Crystal	System	Functional	Remark	Defect-induced Si 2p BE shift in the initial-state approximation (one atom, 3.9 Å from the defect center) [eV]	Defect-induced O 1s BE shift without final-state effects (mean of 2 atoms 4.0 Å from the defect center) [eV]	Defect-induced O 1s BE shift in the initial-state approximation (one atom, 4.2 Å from the defect center) [eV]	Defect-induced Si 2p BE shift in the initial-state approximation (one atom, 4.3 Å from the defect center) [eV]	Defect-induced Si 2p BE shift in the initial-state approximation (one atom, 4.5 Å from the defect center) [eV]	Defect-induced Si 2p BE shift in the initial-state approximation (one atom, 5.0 Å from the defect center) [eV]
SiO2 film on the Si(001) substrate in model 3	Si dangling bond (backed by three Si, a centre of the Pb family) with added OH (charge 0; 0.3 Å into the Si from the interface; nearest its centre are O at 0.5 Å, H at 1.0 Å and Si at 1.3 Å) in a stack	PBEsol on HSE06 geometries	atoms' shifts narrowly missed their lab check; one small model of the interface; includes a wider rearrangement of the stack; atoms move off their sites	-0.62	-0.04	-0.09	0.08	-0.04	0.03